[r2SCAN on r2SCAN+rVV10 geometries] freestanding Hf0.5Zr0.5O2 membrane with (100) faces and 6 cation layers, derived from the polar oIII polymorph (Pca2_1), polar axis c, Hf and Zr in alternate planes, with 1 × (3 O replaced by 2 N) on each face per 26 Å² cell (remark: not checked against measurements): vacuum level on the side the polarization points toward minus that on the opposite side = -0.14 eV
[HSE06 on r2SCAN+rVV10 geometries] freestanding HfO2 membrane with (001) faces and 6 cation layers, derived from the polar oIII polymorph (Pca2_1), polar axis c, with 1 H2O taken up on each face per 26 Å² cell, faces named by its polarization as cut (remark: not checked against measurements; the film left that phase as it relaxed, and what it became depends on the search; sensitive to the arrangement of H): vacuum level on the side the polarization points toward minus that on the opposite side = -0.48 eV
[r2SCAN on r2SCAN+rVV10 geometries] freestanding ZrO2 membrane with (111) faces and 6 cation layers, derived from the polar oIII polymorph (Pca2_1), polar axis c, with 1 × (OH⁻ added on the positive face and H⁺ added on the negative face) per 46 Å² cell (remark: not checked against measurements; sensitive to the arrangement of H): vacuum level on the side the polarization points toward minus that on the opposite side = 0.45 eV